Simulation summary

[r²SCAN] polar orthorhombic (Pca21) HfO2 with In on 6.25% of the cation sites and compensating vacancies on 1.56% of the O sites, clamped to the polar phase's (001) plane at 0% biaxial strain, in its own lowest orientation, one quasi-random Hf30In2O63 cell (remark: not checked against measurements): shortest pseudocubic lattice parameter = 5.040 Å, intermediate axis length of the pseudocubic unit cell = 5.077 Å, longest pseudocubic lattice constant = 5.248 Å
[r2SCAN ΔSCF on r2SCAN+rVV10 geometries] amorphous SiO2 with 4.1 F per nm², surface O atom (bonded to 2 Si, and to Hf of the adsorbate; 0.5 Å below the adsorbate-free surface's top heavy atom) beside intact adsorbed Hf(OMe)4, coverage 0.69 per nm² (remark: its lab check passed, but had no case like this; one small patch, and a learned potential made the glass; the surface is metastable, as it has a lower form; at best metastable, as a reacted form is lower): O 1s BE (vs. E_vac of the adsorbate-free surface, one-point calibration to experiment) = 538.52 eV, O 1s BE shift from the substrate signal = -0.28 eV, initial-state contribution to the O 1s core-level shift relative to the substrate peak = 0.01 eV, O 1s XPS shift due to final-state effects, measured from the substrate's own peak = -0.29 eV